| Formula | Space group | System | Method | Remark | Result |
|---|---|---|---|---|---|
| C<sub>10</sub>H<sub>6</sub>Ga<sub>2</sub>F<sub>4</sub>N<sub>4</sub> | C2/m | +3% [001] uniaxial strain, lateral dimensions fixed | r2SCAN+D3(BJ) | doubtful | hole mass (harmonic mean over directions) 3.204 m_e |
| In<sub>2</sub>Ga<sub>2</sub>P<sub>3</sub>As | Pm | (001) plane strained biaxially by +0.75% | HSE06@PBE | - | calculated smallest direct gap 0.904 eV |
| PtAl | R-3m | - | SevenNet-l3i5 (machine-learned potential) | - | volume 15.3 Å³ per atom |
| WCrPt<sub>2</sub> | Cmmm | - | DFT (PBEsol) | not the ground state; without LO-TO splitting | highest zone-center phonon 218 cm⁻¹ |
| Lu<sub>2</sub>GeTe | I-42d | - | DFT (PBEsol) | doubtful | electron effective mass 0.66 electron masses |
| Fe<sub>2</sub>BiNbO<sub>6</sub> | R3 | - | optB88-vdW | - | magnetic moment 0.80 μB per atom |
| W<sub>4</sub>Te<sub>7</sub>Se | Cm | - | rev-vdW-DF2 | - | volume 24.9 Å³ per atom |
| RbLiPtF<sub>6</sub> | P312 | - | PET-MAD-S 1.6 (machine-learned potential) | - | volume 16.4 Å³ per atom |